DFT results

When a neutral In vacancy (VIn) (site 3 of 5) in monoclinic In5GaAl2As8 (Pm) (32 atoms per supercell) is calculated with DFT-r2SCAN, the mean outward shift of the defect site's first shell of neighbours is -0.106 Å and the largest shift of a host atom is 0.332 Å.
When Zn substituting for Mg (next to 1 Al, 4 Cu and 8 Mg) in Mg2CuAl (P4mm) (1 in 16) is calculated with rMS-RPBEl (remark: doubtful: it includes the strain energy of another functional's geometry), the substitution energy is 0.0 eV.
We ran DFT-r2SCAN on a neutral In interstitial (In_i) in orthorhombic Y2ScInN4 (Pmm2) (32 atoms per supercell) and found that its largest shift of a host atom is 1.680 Å.
We ran DFT-r2SCAN on a Lu-for-Y substitution (LuY) in orthorhombic SrYAuSe3 (Cmcm) (Lu doping level: 25%) and found that its calculated widest gap near the Fermi level is 1.585 eV and its calculated gap between filled and empty levels is 1.585 eV.
When an Al-for-In substitution (AlIn) (site 3 of 8) in trigonal In8P3As5 (P3m1) (substituted fraction x = 1/24) is calculated with SevenNet-0 (machine-learned potential), the substitution energy is -0.6 eV.
We ran DFT-HSE06 on the (100) surface plane of monoclinic Zr5NbC5 (C2/m) (thickness t = 14.7 Å) and found that its calculated band gap is 0.0 eV.
We ran DFT-PBEsol on monoclinic GaScInN3 (Cc) (remark: doubtful: it relaxed to a cell whose proportions differ from the given one's by over 8%) and found that its hole mass (harmonic mean over directions) is 2.681 m_e and its energy of mixing from GaIn2N3 and GaSc2N3 in the Imm2 structure is -2.885 meV/atom.
We ran SevenNet-l3i5 (machine-learned potential) on a P-for-Al substitution (PAl) in Rh2O3(II)-type Al2O3 (substituted fraction x = 1/16) and found that its substitution energy is 6.1 eV.
We ran DFT (LDA) on the (11-20) surface plane of rhombohedral In4PAs3 (R-3m) (thickness t = 7.9 Å) and found that its work function is 4.9 eV.
We ran rev-vdW-DF2 on a neutral Al vacancy (VAl) (next to 8 Al, 3 Ti and 1 W) in monoclinic TiWAl6 (C2/m) (24-atom supercell, referenced to the pure elements) (remark: doubtful: it includes the strain energy of another functional's geometry) and found that its defect formation energy is 2.0 eV.
When the (100) surface plane of tetragonal YCuSb2 (P4/nmm) (thickness t = 8.5 Å) is calculated with DFT-r2SCAN, the calculated band gap is 0.0 eV.
When Cr substituting for Sb (3-fold site) in Sb4Te3 (R-3m) (1 in 16) is calculated with DFT-r2SCAN, the substitution energy is 0.9 eV.